Simulation summary

When YCu2 (space group Imma) is calculated with r2SCAN, from the Fermi surface, the average Drude plasma frequency is 4.26 eV.